one Re atom on a free-standing 1H-MoSe₂ sheet missing one complete MoSe_6 trigonal prism by HSE06+rVV10 on r²SCAN+rVV10 geometries (remark: the same calculation in r2SCAN+rVV10 missed its lab check; includes a lasting relaxation of the sheet; the empty opening is metastable; a lower state that displaces an atom of the sheet isn't counted) → binding energy (at its deepest site, against the free atom, positive if bound) 6.55 eV, energy relative to an adatom on the pristine sheet (at its deepest site) -5.54 eV
Bi adatom on free-standing O-doped 1H-MoTe₂ monolayer (one upper-face Te replaced by O) by rev-vdW-DF2 on r²SCAN+rVV10 geometries (remark: the same calculation in r2SCAN+rVV10 missed its lab check) → binding energy (at its deepest site, against the free atom, positive if bound) 0.63 eV, energy relative to the free atom (at the transition state for passing through) 2.27 eV, energy relative to an adatom on the pristine sheet (at its deepest site) -0.18 eV, energy relative to an adatom on the pristine sheet (at the transition state for passing through) 2.72 eV